First-principles data

1. Sc4YAl2N7 in R3m, at 16 GPa: PET-OMAD-S (machine-learned potential) mean atomic volume 10.0 Å3/atom